Simulation summary

Within PBEsol, a 2D sheet of PbSeO3 (lead(II) selenite) is found to have an ionization potential (IP) of 6.33 eV.
Within r2SCAN, a sheet of BiAs3Se3Te3 (on the lattice of BiSb3Se3Te3) is found to have an ionization potential (IP) of 5.64 eV.